| Compound | Symmetry | Method | Remark | Mixing energy relative to P2S3 and P2Se3 in the P21/c structure [meV atom⁻¹] |
|---|---|---|---|---|
| P8Se11S | P1 | PBE0-1/3 | doubtful: it includes the strain energy of another functional's geometry | -1.339 |